{"formula": "O vacancy near the amorphous SiO2/amorphous InGaZnO4 interface", "case": "0.7 Å into the amorphous InGaZnO4 from interface 2, total charge +1, reaction: H in the O vacancy → the vacancy + H on a nearby anion", "xc": "r²SCAN + harmonic transition-state theory", "remark": "one path at one site in one model; the products have a lower arrangement; only H's modes are counted; no tunnelling; not checked against measurements", "factor by which the reverse reaction is faster with hydrogen than with deuterium at 125 °C": 4.3, "factor by which the reverse reaction is faster with hydrogen than with deuterium at 400 °C": 2.4}
{"formula": "non-crystalline HfO2 confined between the (001) faces of two TiN electrodes", "case": "added Al atom (bonded to 1 O at 1.86 Å and 4 N at 1.99 to 2.15 Å; 0.3 Å outside the electrode's outer plane) at Al on Ti's site (0.3 Å outside the electrode's outer plane) in a stack", "xc": "r2SCAN", "remark": "one small model of the interface; the stack has a lower, rebuilt form", "ground-state net Bader charge on the aluminum atom [e]": 2.55}
{"formula": "InGaZnO4 in the amorphous phase", "case": "O atom (neighbours Ga at 1.91 Å (which has 5 O), In at 2.11 Å (5 O), In at 2.15 Å (6 O); 2.41 Å from the defect) at an O vacancy (charge 0; the missing O was bonded to 1 In and 3 Ga; nearest metals Ga at 1.8 Å, Ga at 2.3 Å, Ga at 2.3 Å, In at 2.4 Å and Ga at 3.6 Å), 1 eV broadening, energy scale calibrated to ZnO's measured peak", "xc": "LAK with a full core hole on r²SCAN geometries", "remark": "not checked against measurements; a learned potential made the glass; it may ionize in a larger cell", "O K-edge absorption cross section at the 1st of 5 peaks [Mb]": 0.95, "cross section at the 2nd of 5 maxima in the O K-edge NEXAFS [Mb]": 0.78, "O K-edge absorption cross section at the 3rd of 5 peaks [Mb]": 0.73, "photoabsorption cross-section σ at O K-edge peak 4 of 5 [Mb]": 0.55, "photoabsorption cross-section σ at O K-edge peak 5 of 5 [Mb]": 0.36}
{"formula": "amorphous SiO2 with a surface concentration of 1.4 free –OH sites/nm²", "case": "etch step (*O)3Si(OH) + H2O(g) → (*O)2Si(OH)2 + *OH (H2O breaking the Si-O back bond, with a neighbouring group of the surface as the proton's relay), at the Si that starts bonded to O at 1.62, O at 1.64, O at 1.64 and O at 1.66 Å, whose 1.64 Å bond breaks, 1.45 nm² cell", "xc": "r²SCAN+rVV10", "remark": "one patch of a glass that a learned potential made; one site of one small amorphous model; other bonds change too; the product has a lower form; the surface is metastable, as it has a lower form; charges from the smooth valence density", "Bader charge summed over all atoms from the incoming gas in the adsorbed-product configuration [e]": -0.10}